According to DFT (r2SCAN), double perovskite InLiK2F6 has an energy of formation of -3.03 eV per atom.
According to DFT (r2SCAN), Sc2SbP [P63/mmc] has an energy of formation of -1.38 eV per atom.
According to DFT (r2SCAN), HoScOs [Pnma] has an energy of formation of -0.40 eV per atom.
At the hybrid DFT (HSE06) level, ZnBa2Ge2O7 [P-421m] shows an energy of formation of -2.26 eV per atom.
According to DFT (r2SCAN), In5Fe2Hf4 [P2/m] has an energy of formation of -0.25 eV per atom.
According to hybrid DFT (HSE06), Na3HfTaSi3O12 [Cc] has an energy of formation of -2.85 eV per atom.
At the DFT (r2SCAN) level, BiBa4S2 [Cmcm] shows an energy of formation of -1.77 eV per atom.
According to DFT (r2SCAN), Nb3TiN4 [Pm-3m] has an energy of formation of -1.31 eV per atom.